the reaction Ni(iPr-amd)2* → Ni(CH3CH(CH2)NC(CH3)NCH(CH3)CH3)(iPr-amd)* + H* on Al/Ni-terminated NiAl(110) precovered with 0.6 iPr-amd per nm² (1.64 nm² cell, iPr-amd: N,N'-diisopropylacetamidinate) was studied in RPBE//rev-vdW-DF2, where its saddle-point energy with respect to the gaseous reactant equals 3.16 eV.
An unsupported 0.57-nm-thick nanosheet with (110) faces, made of copper dialuminide in I4/mcm, #140 (5 atomic layers, Al termination on both faces, as-cut d<sub>12</sub> = 1.35 Å to the subsurface Al layer, ordered H overlayer on the top face, coverage 4.9 atoms nm⁻²) was studied in PBEsol on rescaled r²SCAN geometries (remark: not checked against measurements), where its E<sub>ads</sub> per H atom (vs. ½ H<sub>2</sub>, negative = exothermic, ZPE excluded) equals -0.34 eV.
Within HSE06 on r²SCAN+rVV10 geometries, (Mg, O)-codoped zb-GaN (Mg on 2.08% of cation sites, O on 2.08% of anion sites) (cell and ions relaxed to zero stress, single Ga<sub>47</sub>MgN<sub>47</sub>O SQS cell) (remark: not checked against measurements) is found to have a ΔE relative to wurtzite of 20.6 meV per formula unit.
Within a mean-field microkinetic model on RPBE//rev-vdW-DF2 (worse than guessing on published processes), thermal ALD of Mo on Mo(110) from MoF6, then CH3CH(CH3)OH (doses: 10 Pa for 2 s then 100 Pa for 10 s, with 5 s purges) (remark: this model missed its lab check; no growth of Mo, with solid MoF3 favoured; that may be false, as this functional puts deposition too far uphill) is found to have a net GPC (Mo, 100 °C) of 0.00 atoms/nm², a net GPC (Mo, 200 °C) of 0.00 atoms/nm², a net GPC (Mo, 300 °C) of 0.00 atoms/nm² and a net GPC (Mo, 400 °C) of 0.00 atoms/nm².
Within HSE06 on r²SCAN geometries, tungsten-doped R3m InGaZnO<sub>4</sub> with a dopant concentration of 3.1×10²¹ cm⁻³ (25% of the indium sites) (crystalline, separate Ga and Zn layers, periodic dopants (q = 0), undoped r2SCAN cell, w/o SOC) (remark: not checked against measurements; dopant states pin the Fermi level, so the carrier count is an estimate) is found to have a doping-induced shift of the lowest sublevel of the split conduction band edge (majority spin) of -0.321 eV, a spectral weight of the lowest-energy component of the split conduction band edge E<sub>c</sub> for majority-spin electrons of 33 %, a doping-induced shift of the second-lowest sublevel of the split conduction band edge (majority spin) of 0.326 eV and a spectral weight of the second-lowest level into which the conduction band edge splits (majority spin) of 65 %.
charge-compensated Y-doped tetragonal HfO<sub>2</sub> (P42/nmc) with Y on 6.25% of cation sites and vacancies on 1.56% of O sites (in-plane lattice fixed to the polar phase's (111) plane at -2% biaxial strain, most stable orientation of this phase, one Hf<sub>30</sub>Y<sub>2</sub>O<sub>63</sub> special quasirandom structure) was studied in r²SCAN+rVV10 (remark: the tetragonal cell is distorted, and is tetragonal only on average), where its Bader charge of Y (average) equals 2.26 e, its Bader charge of Hf (average) equals 2.73 e and its Bader charge of O (average) equals -1.37 e.
Within DFT (r2SCAN), LiIrAl<sub>2</sub> in Fm-3m, #225 (remark: not checked against measurements) is found to have an Al p-state weight in the summed PDOS at E<sub>F</sub> of 55 % and a PDOS_Al-d(E<sub>F</sub>)/ΣPDOS(E<sub>F</sub>) of 1 %.
Pt on Si's site in β-Si3N4 in P63/m (charge -4, Pt relaxed off the site, no free-carrier scattering, 1e20 defects/cm³, 300 K, relaxation-time approximation) was studied in HSE06 (partly with r²SCAN force constants) + T-matrix and Boltzmann transport (remark: the same calculation in r2SCAN missed its lab check on dopants that give free carriers; the defect's scattering is probably a little low; this method makes the pure crystal's conductivity far too high), where its frequency below which phonons carry 50% of the heat equals 4.7 THz and its phonon MFP at 50% thermal conductivity accumulation equals 42 nm.